RPBE on r²SCAN geometries run on orthorhombic TiSi₂ (space group No. 63), molybdenum impurity atoms dissolved, Δμ_i ≤ 0 and vacancy E_f ≥ 0 as the only bounds on the rich limits, no limits from other compounds (remark: the same calculation in r2SCAN missed its lab check) finished: equilibrium activation energy Q for diffusion via Ti vacancies in the Ti-rich limit, measured from its lowest-energy site = 7.56 eV, equilibrium activation energy for diffusion by the Ti vacancy mechanism, relative to its most stable site (Si-rich limit) = 5.70 eV